DFT results

1. trigonal Al3PAs2 (P3m1, No. 156): PET-OMAD-S (machine-learned potential) elastic constant C44 32.58 GPa
2. rhombohedral MoSn3S8 (R-3m, No. 166): PET-MAD-S 1.6 (machine-learned potential) elastic constant C44 25.52 GPa, Poisson's ratio (Hill) 0.246, polycrystalline longitudinal elastic wave velocity vl 4.224 km s⁻¹, polycrystalline shear wave velocity 2.453 km s⁻¹, Debye temperature derived from elastic moduli 282.4 K
3. In8P5As2Sb (R3m): PET-OMat-S (machine-learned potential) elastic constant C44 21.28 GPa, Poisson's ratio (Hill) 0.287, estimated Vickers hardness (empirical correlation) 3.816 GPa, polycrystalline longitudinal elastic wave velocity vl 4.150 km s⁻¹, polycrystalline shear wave velocity 2.267 km s⁻¹, Debye temperature derived from elastic moduli 246.8 K
4. cubic Ca6BiSbN2 (Fm-3m, No. 225): PBEsol elastic constant C44 52.21 GPa, Poisson's ratio (Hill) 0.166, polycrystalline longitudinal elastic wave velocity vl 5.419 km s⁻¹, polycrystalline shear wave velocity 3.430 km s⁻¹, Debye temperature derived from elastic moduli 398.2 K